Calculated properties

DFT (r2SCAN) gives CaCu4In in F-43m, #216 (under biaxial strain of +1% in the (110) plane) a density of states N(E) averaged over approximately EF ± 0.2 eV of 0.435 states/eV per atom, an E(ε) − E(0) of 1.443 meV atom⁻¹ and an average in-plane stress (σxx + σyy)/2 (tensile > 0) of 1.635 GPa. DFT (PBEsol) predicts that Ti2Mn2Ir2GaAl in P-4m2, #115 has a D_calc of 10.75 g/cc, a mean NN distance of 2.577 Å, a lattice constant a of 4.216 Å, a unit cell dimension c of 5.967 Å and a mean bond length between the Ir site and its 8 nearest neighbours of 2.583 Å. PET-OMat-S (machine-learned potential) gives TaWCo6 in Pmm2 (+2% biaxial strain in the (001) plane) an E(ε) − E(0) of 12.15 meV atom⁻¹ and an average in-plane stress (σxx + σyy)/2 (tensile > 0) of 7.966 GPa. hybrid DFT (HSE06) gives MgGeO3 in R3, #146 (under biaxial strain of -2.4% in the (0001) plane) a strain perpendicular to the (0001) plane of 1.464 %.